r2SCAN+rVV10 with HSE06 band edges gives Te on Pb's site in rock-salt PbTe (Fm-3m) (in the growth that favours it most) (remark: further charges may be stable) an energy of defect formation with the Fermi level at the gap centre of 1.14 eV. r2SCAN with HSE06 band edges predicts that the point defect V_Mg in tilasite (CaMg(AsO4)F) (in the growth that favours it most) has an energy of defect formation with the Fermi level at the gap centre of 2.36 eV.